Computed values

Within WC, AgCuIn2 (Pmm2) (16 GPa) is found to have a DOS within ~0.2 eV of EF of 0.243 states/eV per atom and a Fermi velocity averaged over the Fermi surface of 9.693 10⁵ m/s.

Ag3Hg (Pm-3m) (on the lattice of Ti3Hg) was studied in DFT (PBE), where its DOS within ~0.2 eV of EF equals 0.253 states/eV per atom, its Fermi velocity averaged over the Fermi surface equals 13.45 10⁵ m/s, its isotropic shear modulus μ (Hill approximation) equals 30.36 GPa, its Young's modulus (Voigt–Reuss–Hill average) equals 83.90 GPa, its elastic tensor component C11 equals 139.1 GPa and its elastic tensor component C12 equals 107.6 GPa.